[DFT (PBEsol)] Cu₂MnSiS₄ (space group Pmn2₁), neutral Mn vacancy defect (Vac_Mn), 32-atom supercell, elemental reference states: defect formation enthalpy ΔHf = 1.27 eV
[r²SCAN+D3(BJ)] Te₂Se (space group R3m), neutral Se-on-Te antisite (Se_Te) (3-fold site), Te-rich limit, 48-atom supercell: defect formation enthalpy ΔHf = -0.23 eV
[SevenNet-0 (machine-learned potential)] ordered Ta₂.₅Nb₀.₅Rh (space group P4̄m2), neutral Ta vacancy defect (Vac_Ta) (site 2 of 2), 32-atom supercell, elemental reference states: defect formation enthalpy ΔHf = 2.23 eV
[SCAN] Al7As5Sb2 (space group I-4m2), neutral O interstitial, 28-atom cell, from the pure elements (remark: doubtful: it includes the strain energy of another functional's geometry): defect formation enthalpy ΔHf = -2.35 eV
[DFT (r2SCAN)] Ga2AlBAs4 (space group P-42m), neutral B-on-As antisite, 64-atom cell, from the pure elements: defect formation enthalpy ΔHf = 2.79 eV
[MACE-MPA-0 (machine-learned potential)] Mg3Y3Rh2Zn (space group P31m), neutral O interstitial, 27-atom cell, from the pure elements: defect formation enthalpy ΔHf = -4.27 eV
[DFT (PBEsol)] Sr2Zn3Al5 (space group P-4m2), neutral Al vacancy (site 3 of 4), 30-atom cell, from the pure elements: defect formation enthalpy ΔHf = 1.35 eV
[hybrid DFT (HSE06)] Mg₃Rh₂PdIn₃ (space group P6̄2m), neutral In vacancy defect (Vac_In), 27-atom supercell, elemental reference states (remark: doubtful: it includes the strain energy of another functional's geometry): defect formation enthalpy ΔHf = 1.87 eV
[DFT (PBEsol)] W4Ir5Zn (space group P4/mmm), neutral Ir vacancy (site 2 of 3), 40-atom cell, from the pure elements: defect formation enthalpy ΔHf = 4.01 eV
[r²SCAN+SOC] TiNb₃C₃ (space group R3m), neutral C vacancy defect (Vac_C) (site 2 of 3), 28-atom supercell, elemental reference states: defect formation enthalpy ΔHf = 1.79 eV
[DFT (PBEsol)] Sr3Ir4Sn4 (space group I-42m), neutral H interstitial, 33-atom cell, from the pure elements: defect formation enthalpy ΔHf = -0.19 eV
[MACE-MPA-0 (machine-learned potential)] HfZr₄Ag (space group P4/mmm), neutral Zr vacancy defect (Vac_Zr) (next to 4 Ag and 8 Zr), 24-atom supercell, elemental reference states: defect formation enthalpy ΔHf = 2.09 eV
[DFT (PBEsol)] CaPt₃P (space group C2/m), neutral Pt vacancy defect (Vac_Pt) (12-fold site), 30-atom supercell, elemental reference states: defect formation enthalpy ΔHf = 1.45 eV
[optB88-vdW] La₂YSn (space group P4/mmm), neutral Y vacancy defect (Vac_Y), 32-atom supercell, elemental reference states (remark: doubtful: it includes the strain energy of another functional's geometry): defect formation enthalpy ΔHf = 1.03 eV
[SCAN+rVV10] NaCr₅Se₈ (space group C2/m), neutral Se vacancy defect (Vac_Se) (site 1 of 4), 28-atom supercell, elemental reference states (remark: doubtful: it includes the strain energy of another functional's geometry): defect formation enthalpy ΔHf = 2.82 eV
[DFT (PBEsol)] Ti4ZnInN2 (space group P-6m2), neutral Zn-on-In antisite, 32-atom cell, from the pure elements: defect formation enthalpy ΔHf = 0.09 eV
[revTPSS] Ta₆NbWC₈ (space group Immm), neutral Ta vacancy defect (Vac_Ta) (site 3 of 3), 32-atom supercell, elemental reference states (remark: doubtful: it includes the strain energy of another functional's geometry): defect formation enthalpy ΔHf = 4.42 eV
[MACE-MPA-0 (machine-learned potential)] Ba₃Sc₂ZrO₉ (space group P3̄m1), neutral native O interstitial (Oᵢ), 30-atom supercell, elemental reference states: defect formation enthalpy ΔHf = 0.63 eV
[r²SCAN+D3(BJ)-ATM] ZnTiNb₂O₈ (space group P2), neutral Ti-on-Nb antisite (Ti_Nb) (4-fold site), 24-atom supercell, elemental reference states (remark: doubtful: the cell's symmetry or starting geometry may have kept it from a lower structure): defect formation enthalpy ΔHf = 1.52 eV
[DFT (PBEsol)] Sc₃Rh₂Al (space group P4/mmm), neutral Rh vacancy defect (Vac_Rh), 24-atom supercell, elemental reference states: defect formation enthalpy ΔHf = 2.52 eV
[DFT (r2SCAN)] GaAl₃P₂As₂ (space group Cmm2), neutral P-on-As antisite (P_As), 32-atom supercell, elemental reference states: defect formation enthalpy ΔHf = -0.21 eV
[DFT (LDA)] Mg3Y3PdGa2 (space group P31m), neutral Pd-on-Ga antisite, 27-atom cell, from the pure elements (remark: doubtful: it includes the strain energy of another functional's geometry): defect formation enthalpy ΔHf = 0.07 eV
[hybrid DFT (HSE06)] ordered Mg₀.₅Zn₀.₅Se (space group Cm), neutral Se vacancy defect (Vac_Se) (site 5 of 8), 32-atom supercell, elemental reference states (remark: doubtful: it includes the strain energy of another functional's geometry): defect formation enthalpy ΔHf = 3.86 eV
[TM] YNi₄Sb₂ (space group P4₂/mnm), neutral Y vacancy defect (Vac_Y), 28-atom supercell, elemental reference states (remark: doubtful: it includes the strain energy of another functional's geometry): defect formation enthalpy ΔHf = 3.23 eV
[optB88-vdW] SnSi₆ (space group C2/m), neutral Sn vacancy defect (Vac_Sn), Sn-rich limit, 42-atom supercell (remark: doubtful: it includes the strain energy of another functional's geometry): defect formation enthalpy ΔHf = 2.55 eV
[DFT (PBEsol)] In₂Ga₄N₅As (space group P3), neutral N vacancy defect (Vac_N) (next to 3 Ga and 1 In), 36-atom supercell, elemental reference states: defect formation enthalpy ΔHf = 2.82 eV
[AM05] CaHfCu4Al2 (space group P-6m2), neutral Ca-on-Hf antisite, 32-atom cell, from the pure elements (remark: doubtful: it includes the strain energy of another functional's geometry): defect formation enthalpy ΔHf = 1.05 eV
[DFT (r2SCAN)] Sr2PtI (space group P21/m), neutral Sr vacancy (7-fold site), 32-atom cell, from the pure elements: defect formation enthalpy ΔHf = 1.58 eV
[SevenNet-0 (machine-learned potential)] CaY₂AlO (space group P4/mmm), neutral Y-on-Al antisite (Y_Al), 30-atom supercell, elemental reference states: defect formation enthalpy ΔHf = 1.89 eV
[DFT (PBEsol)] Ba₂AgCu (space group R3m), neutral Ag vacancy defect (Vac_Ag), 28-atom supercell, elemental reference states: defect formation enthalpy ΔHf = 0.96 eV
[DFT (r2SCAN)] Mn₄ZnGaC₂ (space group P6̄m2), neutral Ga vacancy defect (Vac_Ga), 32-atom supercell, elemental reference states: defect formation enthalpy ΔHf = 1.86 eV
[DFT (PBEsol)] YPdAuIn (space group F4̄3m), neutral Au-on-Pd antisite (Au_Pd), 32-atom supercell, elemental reference states: defect formation enthalpy ΔHf = 0.17 eV